CaV2O4 (Fddd)
functional: r2SCAN+U
electron effective mass m*: 4.30 mₑ

BaGa2HfCl8 (P2/m)
functional: r2SCAN+rVV10
electron effective mass m*: 2.30 mₑ

Ba3Al2Sb4 (Pnma)
functional: r2SCAN+rVV10
electron effective mass m*: 1.00 mₑ

Cl2 Cu1 F1 Tl1 (I4/mcm, No. 140)
functional: r2SCAN
electron effective mass m*: 3.00 mₑ

Pb$_2$MnAlO$_8$B$_2$ (P2$_1$/c)
functional: r2SCAN+U
electron effective mass m*: 1.60 mₑ

BaPuB$_2$O$_6$ (R-3)
functional: r2SCAN
electron effective mass m*: 3.80 mₑ

UCuRbSe$_3$ (Cmcm)
functional: r2SCAN+rVV10
electron effective mass m*: 3.00 mₑ

C$_{10}$H$_{10}$N$_{12}$NiO$_2$ (P2$_1$/c)
functional: r2SCAN+rVV10
electron effective mass m*: 3.40 mₑ